DFT results

At the PBEsol level, Cl3Cs2F3Si (#42) (remark: doubtful: the cell and its end members may not have kept one structure) shows an excess enthalpy over a mechanical mixture of Fm-3m Cs2SiF6 and Fm-3m Cs2SiCl6 of 12.53 meV atom⁻¹.